[PBEsol] Au_4 on bare Si(100)-p(2×2) featuring buckled surface dimers, no passivation, lowest form found, unreacted with the surface (remark: the same calculation in r2SCAN+rVV10 missed its lab check; rests on an intact structure that is metastable against reacting with the surface): E/atom above the bulk metal = 0.04 eV, cohesive energy per atom of the adsorbed cluster, including its bonding to the surface, vs. free atoms (positive = bound) = 3.69 eV, splitting energy into 2-atom + 2-atom adsorbed clusters = 0.17 eV
[PBEsol] 5-atom Co cluster on bare Ti-terminated TiN(111), lowest form found, unreacted with the surface (remark: the same calculation in r2SCAN+rVV10 missed its lab check; the slab's magnetism may be an artefact): E/atom above the bulk metal = 0.38 eV, cohesive energy per atom of the adsorbed cluster, including its bonding to the surface, vs. free atoms (positive = bound) = 5.44 eV, splitting energy into 3-atom + 2-atom adsorbed clusters = 0.73 eV